DFT results

Calculations on NaCuCrS3 (space group P2_1/m) with r²SCAN yield a states at the Fermi level per eV per atom of its element (Cu 3d) of 0.42, a states at the Fermi level per eV per atom of its element (Cr 3d) of 0.31 and a states at the Fermi level per eV per atom of its element (S 3p) of 0.38.
Calculations on Hf4InGe7 (space group I-4m2) with r²SCAN yield an electrons per atom (filled shells, Hf 5d) of 3.3, a band centre from the Fermi level (filled shells, Hf 5d) of -2.93 eV, an electrons per atom (filled shells, In 5s) of 1.0, a band centre from the Fermi level (filled shells, In 5s) of -6.42 eV, an electrons per atom (filled shells, In 5p) of 2.0 and a band centre from the Fermi level (filled shells, In 5p) of -4.52 eV.
Calculations on Rb3In3SnO8 (space group R-3m) with HSE06 yield a computed band gap of 3.72 eV.
Calculations on C15H7NO3 (space group P2_1) with r2SCAN with spin–orbit coupling yield a r2SCAN gap with the coupling of 1.59 eV.
Calculations on Rb2NaCrOF5 (space group Fmm2) with HSE06 yield a sizes of the largest moments within atomic spheres (Cr) of 1.69 μB and a sizes of the largest moments within atomic spheres (O) of 0.20 μB.
Calculations on C13H17BrO3 (space group P2_1) with r2SCAN+rVV10 (remark: elastically unstable) yield an elastic constant (C44) of 0.9 GPa, an elastic constant (C55) of 9.0 GPa, an elastic constant (C66) of 3.4 GPa, an elastic constant (C15) of -0.8 GPa, an elastic constant (C25) of -0.4 GPa and an elastic constant (C35) of -6.3 GPa.
With r2SCAN+rVV10, we obtain for Ag2PbZrCl8 (space group P-1) a quadrupole coupling size (Zr) of 22.9 MHz and a highest NQR line (Zr) of 6.44 MHz.
With r²SCAN, we obtain for LaCu2InGe (space group P4/nmm) a volume of 19.6 Å³/atom.
With r²SCAN, we obtain for CaPd2In5 (space group Immm) a mean Bader basin volume (Ca) of 16.6 Å³, a mean Bader basin volume (Pd) of 24.4 Å³ and a mean Bader basin volume (In) of 23.6 Å³.
Calculations on In12Sn2Bi7 (space group P-6) with r2SCAN+rVV10 yield a nearest neighbours (In–In) of 3.02 Å, a nearest neighbours (In–Bi) of 3.14 Å, a nearest neighbours (Sn–Bi) of 3.26 Å and a nearest neighbours (Sn–Sn) of 3.29 Å.
Calculations on La2Pd4GeAs3 (space group P-4m2) with r²SCAN yield a mean Bader charge (La) of 1.64 e, a mean Bader charge (Pd) of -0.49 e, a mean Bader charge (Ge) of 0.02 e and a mean Bader charge (As) of -0.44 e.
Calculations on Y4SbSe3 (space group Cmmm) with r2SCAN+rVV10 yield a plasma frequency of 4.06 eV, a rms Fermi velocity of 6.14 ×10⁵ m/s, a resistivity times mean free path of 19.5 ×10⁻¹⁶ Ω m², a lowest plasma frequency of 3.88 eV, a highest plasma frequency of 4.22 eV and a resistivity times mean free path along best axis of 17.8 ×10⁻¹⁶ Ω m².
Calculations on CaPt2Zn (space group R-3m) with r²SCAN yield an energy of formation of -0.92 eV/atom.
Calculations on WMo2Te4Se2 (space group P3m1) with r2SCAN+rVV10 yield a hole mass (in the ab plane) of 0.53 m_e.
Calculations on ordered Hg0.75Cd0.25F2 (space group Pm-3m) with r2SCAN shifted to the HSE06 gap yield an onset of direct absorption at 10 per μm of 4.87 eV, a direct absorption at 589 nm of 0.00 per μm and an efficiency of an ideal solar cell 0.5 μm thick by direct absorption of 0.5 %.
With r2SCAN+rVV10 shifted to the HSE06 gap, we obtain for C18H10Cl8CuF4N2S2 (space group P-1) an onset of direct absorption at 1 per μm of 4.11 eV, a computed onset above band gap of 0.86 eV, an onset of direct absorption at 10 per μm of 4.77 eV, a direct absorption at 589 nm of 0.00 per μm and an efficiency of an ideal solar cell 0.5 μm thick by direct absorption of 0.3 %.